Computed values

A Si atom (bonded to 4 F, and to N of the surface) of intact adsorbed SiF4 on Si$_3$N$_4$(0001) (β phase, NH$_2$: 6.0 nm⁻², NH: 6.0 nm⁻²) (coverage 0.67 per nm²) was studied in r2SCAN on r2SCAN+rVV10 geometries, where its ground-state QTAIM charge of Si equals 3.25 e, its Si Bader charge (core-hole state, incl. hole charge) equals 3.46 e and its number of electrons gained by the adsorbate on core-hole formation from Bader analysis, which overestimates the charge transfer equals 0.32.
Within r2SCAN on r2SCAN+rVV10 geometries, a surface Si atom (bonded to 2 Si and Ge, and to O of the adsorbate; 2.8 Å below the adsorbate-free surface's top heavy atom) beside reacted O2 (inserted into a surface Si-Si bond) on Si$_{0.5}$Ge$_{0.5}$(100) with all dimers as OH–Si–Ge–H, alternating in orientation along the row (coverage 0.82 per nm²) (remark: one random arrangement of the alloy; other products may be lower) is found to have a ground-state QTAIM charge of Si of 0.91 e and a Si Bader charge (core-hole state, incl. hole charge) of -0.09 e.